1. intermetallic HoAuIn (space group P-62m, no. 189): DFT-r2SCAN absorptive part of the interband relative permittivity at 0.5 eV 11, absorptive part of the interband relative permittivity at 0.75 eV 9.1, absorptive part of the interband relative permittivity at 1 eV 30, absorptive part of the interband relative permittivity at 1.25 eV 44, absorptive part of the interband relative permittivity at 1.5 eV 38, absorptive part of the interband relative permittivity at 2 eV 20
2. intermetallic NdCdGa (space group P-62m, no. 189): DFT-r2SCAN absorptive part of the interband relative permittivity at 0.5 eV 28, absorptive part of the interband relative permittivity at 0.75 eV 38, absorptive part of the interband relative permittivity at 1 eV 39, absorptive part of the interband relative permittivity at 1.25 eV 36, absorptive part of the interband relative permittivity at 1.5 eV 30, absorptive part of the interband relative permittivity at 2 eV 27
3. GaSnSe (space group R-3m): r2SCAN+rVV10 absorptive part of the interband relative permittivity at 3 eV 4.4, absorptive part of the interband relative permittivity at 5 eV 13
4. VW4Si10 (space group I4/mmm): DFT-r2SCAN absorptive part of the interband relative permittivity at 3 eV 20, absorptive part of the interband relative permittivity at 5 eV 25
5. intermetallic Sc<sub>5</sub>AuAl<sub>4</sub> (space group P4/mmm, no. 123): DFT-r2SCAN absorptive part of the interband relative permittivity at 0.5 eV 37, absorptive part of the interband relative permittivity at 0.75 eV 35, absorptive part of the interband relative permittivity at 1 eV 28, absorptive part of the interband relative permittivity at 1.25 eV 28, absorptive part of the interband relative permittivity at 1.5 eV 31, absorptive part of the interband relative permittivity at 2 eV 23
6. Y4ZrN5 (space group I4/m): DFT-r2SCAN absorptive part of the interband relative permittivity at 3 eV 5.1, absorptive part of the interband relative permittivity at 5 eV 4.2
7. intermetallic Zn<sub>7</sub>Ga (space group Fm-3m, no. 225): DFT-r2SCAN absorptive part of the interband relative permittivity at 3 eV 14, absorptive part of the interband relative permittivity at 5 eV 1.6
8. intermetallic TaGa<sub>3</sub> (space group Imm2, no. 44): DFT-r2SCAN absorptive part of the interband relative permittivity at 0.5 eV 19, absorptive part of the interband relative permittivity at 0.75 eV 24, absorptive part of the interband relative permittivity at 1 eV 13, absorptive part of the interband relative permittivity at 1.25 eV 16, absorptive part of the interband relative permittivity at 1.5 eV 23, absorptive part of the interband relative permittivity at 2 eV 23